Calculated properties

Formula  Symmetry  System  Functional  Result
LaPSSc  R3m, No. 160  -  rMS-RPBEl  V/N 22 A^3/atom
AlIn3P2AsSb  P1  +2% uniaxial strain along [010], other dimensions held  HSE06  computed energy band gap 1.1 eV
SnO (tin monoxide)  Pmn2_1, No. 31  +2.25% shear strain between [100] and [010]  rVV10  softest optical mode frequency at q = 0 (negative if unstable) 94.75 cm^-1
Ge3SiSn2  Cm, No. 8  -  PET-MAD-S 1.6 (machine-learned potential)  Debye temperature derived from elastic moduli 278.6 K